{"compound": "ThO2", "space_group": "Pnma", "method": "r2SCAN with independent particles and HSE06's gap", "Abbe value": 43.1}